TiGa4O8 (C2/m); LDA (remark: doubtful: it includes the strain energy of another functional's geometry); formation energy -2.4 eV/atom
B-type scandia, under uniaxial strain of -0.75% in the [001] direction; r2SCAN; static dielectric constant 23 [measured: unstrained Sc2O3 (bixbyite, Ia-3): static permittivity = 14]
Au3SeF2 (Immm); SevenNet-0 (machine-learned potential); formation energy -0.4 eV/atom
1T-palladium disulfide; rVV10; lowest optical phonon at the zone centre (negative if imaginary) 224.9 cm⁻¹
Hf2ZrSe4Te2 (P3m1); rVV10; density of states within about 0.2 eV of the Fermi level 0.221 states/eV per atom; shear modulus (Hill average) 20.39 GPa; Young's modulus (Hill average) 50.50 GPa; elastic constant C11 88.80 GPa; elastic constant C12 18.76 GPa; elastic constant C13 12.60 GPa
AuCuSb (F-43m), on the lattice of AuSnSb; r2SCAN; lowest optical phonon at the zone centre (negative if imaginary) -65.98 cm⁻¹
chalcopyrite CuInSe2 (I-42d), +1.6% uniaxial strain along [110]; r2SCAN; lattice constant a 5.851 Å; lattice constant c 11.55 Å; density 5.651 g/cm³; mean distance to the nearest neighbour 2.474 Å; shortest distance from Cu to its first shell of neighbours 2.425 Å; longest distance from Cu to its first shell of neighbours 2.431 Å [measured: unstrained CuInSe2 (chalcopyrite, I-42d): a = 5.785, c = 11.56 Å (298 K), density = 5.77 g/cm³]
AlB3P2Bi2 (Cmm2); HSE06; calculated band gap 0.0 eV